DFT results

Compound & Space group & Theory & Average volume per atom [A^3/atom] \\
\hline
TiGe$_{3}$O$_{8}$ & Immm & SevenNet-0 (machine-learned potential) & 10.0 \\